DFT results

Crystal, System, Method, e²qQ/h for ⁶⁹Ga [MHz], net unpaired spin inside the atomic Voronoi polyhedron [electrons]
wurtzite gallium nitride, "beryllium–vacancy complex (Be_Ga–V_Ga), charge -2, spin 1, about C1 symmetry, nucleus: Ga with 4 N at 1.93 to 1.97 Å, 1.93 Å from the atom with the most spin", DD-PBE0 on HSE06 geometries, -11.9, -0.001